Calculated properties

Calculations on silicon-site magnesium (site 3 of 7) in monoclinic GeSi7 [Cm] (14.3% Mg) with vdW-DF-C09 yield a calculated E_gap (HOMO-LUMO) of 0.000 eV.

With DFT-LDA, we obtain for oxygen-site selenium (site 2 of 3) in monoclinic RbSO2H [C2/m] (1 in 16) (remark: doubtful: it includes the strain energy of another functional's geometry) a ΔE_sub of 4.34 eV.